First-principles data

a lone Mo adatom on the Si-alloyed Ru(0001) surface, with Si in 25% of top-layer sites was studied in r2SCAN+rVV10 (remark: this method missed its lab check on metal adatoms; the slab's magnetism may be an artefact; the added element's arrangement is assumed), where its adatom binding energy relative to the free atom (negative = bound) equals -4.553 eV.